Relaxed structures from a DFT study of the reaction H2 → H* + H* (dissociative adsorption) on bare Re(0001)

They can include metastable forms and reference structures, such as a clean host or a free molecule. Learned potentials proposed many of the starting structures, and made any amorphous part.

A slab (H2Re64), relaxed in r2SCAN+rVV10 with the first 32 atoms held:
66
Lattice="11.006 0 0 -5.503 9.5315 0 0 0 22.5" pbc="T T F"
Re 0 1.589 6
Re 2.752 1.589 6
Re 5.503 1.589 6
Re 8.255 1.589 6
Re -1.376 3.971 6
Re 1.376 3.971 6
Re 4.127 3.971 6
Re 6.879 3.971 6
Re -2.752 6.354 6
Re 0 6.354 6
Re 2.752 6.354 6
Re 5.503 6.354 6
Re -4.127 8.737 6
Re -1.376 8.737 6
Re 1.376 8.737 6
Re 4.127 8.737 6
Re 1.376 0.794 8.226
Re 4.127 0.794 8.226
Re 6.879 0.794 8.226
Re 9.63 0.794 8.226
Re 0 3.177 8.226
Re 2.752 3.177 8.226
Re 5.503 3.177 8.226
Re 8.255 3.177 8.226
Re -1.376 5.56 8.226
Re 1.376 5.56 8.226
Re 4.127 5.56 8.226
Re 6.879 5.56 8.226
Re -2.752 7.943 8.226
Re 0 7.943 8.226
Re 2.752 7.943 8.226
Re 5.503 7.943 8.226
Re -0.003 1.587 10.513
Re 2.758 1.583 10.532
Re 5.497 1.582 10.533
Re 8.257 1.586 10.513
Re -1.376 3.971 10.523
Re 1.375 3.973 10.514
Re 4.128 3.972 10.521
Re 6.879 3.973 10.514
Re -2.754 6.352 10.514
Re 0.003 6.352 10.514
Re 2.752 6.351 10.521
Re 5.503 6.352 10.521
Re -4.132 8.732 10.518
Re -1.375 8.745 10.535
Re 1.381 8.732 10.517
Re 4.128 8.737 10.521
Re 1.357 0.793 12.596
Re 6.897 0.793 12.595
Re 9.63 0.792 12.614
Re 0 3.176 12.609
Re 2.741 3.188 12.599
Re 5.513 3.188 12.599
Re 8.255 3.177 12.609
Re -1.376 5.558 12.61
Re 1.376 5.56 12.613
Re 4.127 5.558 12.608
Re 6.879 5.56 12.613
Re -2.758 7.932 12.597
Re 0.008 7.932 12.596
Re 2.752 7.94 12.606
Re 5.503 7.94 12.606
Re 4.125 0.806 12.717
H 4.099 0.336 14.473
H 4.158 1.225 14.486

A slab (H2Re64), relaxed in r2SCAN+rVV10 with the first 32 atoms held:
66
Lattice="11.006 0 0 -5.503 9.5315 0 0 0 22.5" pbc="T T F"
Re 0 1.589 6
Re 2.752 1.589 6
Re 5.503 1.589 6
Re 8.254 1.589 6
Re -1.376 3.971 6
Re 1.376 3.971 6
Re 4.127 3.971 6
Re 6.879 3.971 6
Re -2.752 6.354 6
Re 0 6.354 6
Re 2.752 6.354 6
Re 5.503 6.354 6
Re -4.127 8.737 6
Re -1.376 8.737 6
Re 1.376 8.737 6
Re 4.127 8.737 6
Re 1.376 0.794 8.226
Re 4.127 0.794 8.226
Re 6.879 0.794 8.226
Re 9.63 0.794 8.226
Re 0 3.177 8.226
Re 2.752 3.177 8.226
Re 5.503 3.177 8.226
Re 8.254 3.177 8.226
Re -1.376 5.56 8.226
Re 1.376 5.56 8.226
Re 4.127 5.56 8.226
Re 6.879 5.56 8.226
Re -2.752 7.943 8.226
Re 0 7.943 8.226
Re 2.752 7.943 8.226
Re 5.503 7.943 8.226
Re 0.008 1.586 10.533
Re 2.743 1.586 10.534
Re 5.506 1.588 10.514
Re 8.252 1.588 10.513
Re -1.376 3.975 10.513
Re 1.377 3.981 10.515
Re 4.127 3.976 10.514
Re 6.879 3.972 10.523
Re -2.749 6.353 10.513
Re -0.001 6.356 10.521
Re 2.753 6.357 10.521
Re 5.501 6.353 10.513
Re -4.127 8.746 10.532
Re -1.371 8.737 10.519
Re 1.377 8.739 10.521
Re 4.125 8.738 10.521
Re 4.139 0.795 12.598
Re 6.877 0.794 12.613
Re 9.617 0.798 12.599
Re -0.006 3.193 12.595
Re 2.757 3.191 12.595
Re 5.505 3.178 12.609
Re 8.254 3.176 12.608
Re -1.375 5.56 12.613
Re 1.376 5.562 12.605
Re 4.126 5.56 12.613
Re 6.878 5.56 12.608
Re -2.743 7.926 12.596
Re 0.001 7.945 12.607
Re 2.752 7.946 12.608
Re 5.497 7.926 12.598
Re 1.37 0.782 12.718
H 0.959 0.721 14.487
H 1.835 0.894 14.47

A slab (H2Re64), relaxed in r2SCAN+rVV10 with the first 32 atoms held:
66
Lattice="11.006 0 0 -5.503 9.5315 0 0 0 22.5" pbc="T T F"
Re 0 1.589 6
Re 2.752 1.589 6
Re 5.503 1.589 6
Re 8.255 1.589 6
Re -1.376 3.971 6
Re 1.376 3.971 6
Re 4.127 3.971 6
Re 6.879 3.971 6
Re -2.752 6.354 6
Re 0 6.354 6
Re 2.752 6.354 6
Re 5.503 6.354 6
Re -4.127 8.737 6
Re -1.376 8.737 6
Re 1.376 8.737 6
Re 4.127 8.737 6
Re 1.376 0.794 8.226
Re 4.127 0.794 8.226
Re 6.879 0.794 8.226
Re 9.63 0.794 8.226
Re 0 3.177 8.226
Re 2.752 3.177 8.226
Re 5.503 3.177 8.226
Re 8.255 3.177 8.226
Re -1.376 5.56 8.226
Re 1.376 5.56 8.226
Re 4.127 5.56 8.226
Re 6.879 5.56 8.226
Re -2.752 7.943 8.226
Re 0 7.943 8.226
Re 2.752 7.943 8.226
Re 5.503 7.943 8.226
Re 5.504 1.587 10.52
Re 8.254 1.587 10.52
Re -1.372 3.972 10.523
Re 1.376 3.975 10.525
Re 4.124 3.972 10.523
Re 6.879 3.97 10.522
Re -2.753 6.356 10.52
Re -0.001 6.356 10.518
Re 2.753 6.356 10.518
Re 5.505 6.356 10.52
Re -4.127 8.74 10.526
Re -1.371 8.737 10.521
Re 1.376 8.735 10.519
Re 4.123 8.737 10.52
Re 0 1.586 10.553
Re 2.752 1.586 10.553
Re 4.16 0.775 12.623
Re 6.879 0.798 12.602
Re 9.597 0.775 12.623
Re -0.008 3.218 12.634
Re 2.76 3.218 12.634
Re 5.509 3.178 12.614
Re 8.248 3.178 12.614
Re -1.376 5.561 12.607
Re 1.376 5.557 12.601
Re 4.127 5.56 12.606
Re 6.879 5.563 12.613
Re -2.753 7.938 12.61
Re -0.001 7.943 12.611
Re 2.752 7.943 12.611
Re 5.504 7.938 12.61
Re 1.376 0.759 12.656
H -0.019 1.584 13.692
H 2.77 1.584 13.692

A slab (H2Re64), relaxed in r2SCAN+rVV10 with the first 32 atoms held:
66
Lattice="11.006 0 0 -5.503 9.5315 0 0 0 22.5" pbc="T T F"
Re 0 1.589 6
Re 2.752 1.589 6
Re 5.503 1.589 6
Re 8.255 1.589 6
Re -1.376 3.971 6
Re 1.376 3.971 6
Re 4.127 3.971 6
Re 6.879 3.971 6
Re -2.752 6.354 6
Re 0 6.354 6
Re 2.752 6.354 6
Re 5.503 6.354 6
Re -4.127 8.737 6
Re -1.376 8.737 6
Re 1.376 8.737 6
Re 4.127 8.737 6
Re 1.376 0.794 8.226
Re 4.127 0.794 8.226
Re 6.879 0.794 8.226
Re 9.63 0.794 8.226
Re 0 3.177 8.226
Re 2.752 3.177 8.226
Re 5.503 3.177 8.226
Re 8.255 3.177 8.226
Re -1.376 5.56 8.226
Re 1.376 5.56 8.226
Re 4.127 5.56 8.226
Re 6.879 5.56 8.226
Re -2.752 7.943 8.226
Re 0 7.943 8.226
Re 2.752 7.943 8.226
Re 5.503 7.943 8.226
Re 0.001 1.586 10.519
Re 2.756 1.592 10.544
Re 5.498 1.592 10.544
Re 8.253 1.586 10.52
Re -1.376 3.974 10.521
Re 1.373 3.972 10.512
Re 4.127 3.97 10.542
Re 6.881 3.972 10.512
Re -2.754 6.355 10.521
Re 0.002 6.355 10.521
Re 2.754 6.355 10.517
Re 5.5 6.355 10.517
Re -4.129 8.736 10.52
Re -1.376 8.736 10.543
Re 1.377 8.735 10.52
Re 4.127 8.739 10.519
Re 1.365 0.794 12.61
Re 6.889 0.794 12.609
Re 9.63 0.794 12.611
Re 0.006 3.177 12.608
Re 2.726 3.188 12.637
Re 5.528 3.189 12.638
Re 8.248 3.177 12.608
Re -1.376 5.553 12.614
Re 1.377 5.559 12.602
Re 4.127 5.57 12.61
Re 6.877 5.559 12.602
Re -2.783 7.93 12.628
Re 0.031 7.93 12.628
Re 2.749 7.943 12.604
Re 5.505 7.944 12.604
Re 4.127 0.802 12.661
H 4.127 2.412 13.695
H -1.376 8.715 13.708

A slab (H2Re64), relaxed in r2SCAN+rVV10 with the first 32 atoms held:
66
Lattice="11.006 0 0 -5.503 9.5315 0 0 0 22.5" pbc="T T F"
Re 0 1.589 6
Re 2.752 1.589 6
Re 5.503 1.589 6
Re 8.255 1.589 6
Re -1.376 3.971 6
Re 1.376 3.971 6
Re 4.127 3.971 6
Re 6.879 3.971 6
Re -2.752 6.354 6
Re 0 6.354 6
Re 2.752 6.354 6
Re 5.503 6.354 6
Re -4.127 8.737 6
Re -1.376 8.737 6
Re 1.376 8.737 6
Re 4.127 8.737 6
Re 1.376 0.794 8.226
Re 4.127 0.794 8.226
Re 6.879 0.794 8.226
Re 9.63 0.794 8.226
Re 0 3.177 8.226
Re 2.752 3.177 8.226
Re 5.503 3.177 8.226
Re 8.255 3.177 8.226
Re -1.376 5.56 8.226
Re 1.376 5.56 8.226
Re 4.127 5.56 8.226
Re 6.879 5.56 8.226
Re -2.752 7.943 8.226
Re 0 7.943 8.226
Re 2.752 7.943 8.226
Re 5.503 7.943 8.226
Re -0.001 1.591 10.512
Re 2.751 1.586 10.537
Re 5.504 1.586 10.537
Re 8.256 1.591 10.513
Re -1.376 3.973 10.519
Re 1.377 3.973 10.517
Re 4.127 3.974 10.517
Re 6.878 3.973 10.517
Re -2.754 6.355 10.513
Re 0.002 6.355 10.513
Re 2.753 6.356 10.518
Re 5.501 6.356 10.518
Re -4.125 8.738 10.539
Re 1.374 8.738 10.539
Re 4.127 8.735 10.516
Re -1.376 8.742 10.565
Re 1.348 0.812 12.636
Re 6.906 0.812 12.635
Re 9.63 0.789 12.604
Re 0.002 3.176 12.607
Re 2.756 3.181 12.602
Re 5.499 3.182 12.602
Re 8.252 3.177 12.608
Re -1.376 5.569 12.604
Re 1.376 5.562 12.606
Re 4.127 5.56 12.608
Re 6.878 5.562 12.606
Re -2.758 7.907 12.635
Re 0.006 7.907 12.635
Re 2.758 7.943 12.604
Re 5.496 7.943 12.604
Re 4.127 0.827 12.681
H 2.732 -0.001 13.672
H 5.522 -0.001 13.672

A slab (H2Re64), relaxed in r2SCAN+rVV10 with the first 32 atoms held:
66
Lattice="11.006 0 0 -5.503 9.5315 0 0 0 22.5" pbc="T T F"
Re 0 1.589 6
Re 2.752 1.589 6
Re 5.503 1.589 6
Re 8.254 1.589 6
Re -1.376 3.971 6
Re 1.376 3.971 6
Re 4.127 3.971 6
Re 6.879 3.971 6
Re -2.752 6.354 6
Re 0 6.354 6
Re 2.752 6.354 6
Re 5.503 6.354 6
Re -4.127 8.737 6
Re -1.376 8.737 6
Re 1.376 8.737 6
Re 4.127 8.737 6
Re 1.376 0.794 8.226
Re 4.127 0.794 8.226
Re 6.879 0.794 8.226
Re 9.63 0.794 8.226
Re 0 3.177 8.226
Re 2.752 3.177 8.226
Re 5.503 3.177 8.226
Re 8.254 3.177 8.226
Re -1.376 5.56 8.226
Re 1.376 5.56 8.226
Re 4.127 5.56 8.226
Re 6.879 5.56 8.226
Re -2.752 7.943 8.226
Re 0 7.943 8.226
Re 2.752 7.943 8.226
Re 5.503 7.943 8.226
Re 0.002 1.587 10.526
Re 5.502 1.585 10.523
Re 8.257 1.589 10.52
Re -1.375 3.968 10.52
Re 1.378 3.976 10.52
Re 4.127 3.972 10.521
Re 6.878 3.972 10.522
Re -2.749 6.357 10.523
Re 0.001 6.352 10.517
Re 2.75 6.355 10.519
Re 5.502 6.354 10.52
Re -1.373 8.735 10.524
Re 1.378 8.738 10.518
Re 4.125 8.734 10.52
Re 2.749 1.59 10.553
Re -4.13 8.739 10.552
Re 4.167 0.781 12.633
Re 6.879 0.793 12.607
Re 9.627 0.798 12.61
Re -0.004 3.178 12.61
Re 2.752 3.215 12.624
Re 5.507 3.182 12.614
Re 8.258 3.175 12.613
Re -1.375 5.56 12.605
Re 1.376 5.558 12.611
Re 4.131 5.558 12.602
Re 6.876 5.553 12.614
Re -2.719 7.915 12.633
Re -0.002 7.944 12.6
Re 2.752 7.943 12.61
Re 5.47 7.924 12.623
Re 1.345 0.811 12.656
H 2.757 1.605 13.692
H -4.139 8.722 13.691
